| Compound | Symmetry | System | Method | Remark | Relaxation volume in charge state +1 with the Fermi level at the valence band maximum [Å³] | Ω_rel for q = +1 with EF at the conduction-band minimum [Å³] |
|---|---|---|---|---|---|---|
| cubic Y2O3 | Ia-3, cubic | H_i, most stable configuration on the diffusion path | PBEsol | not checked against measurements | 2.5 | 6.6 |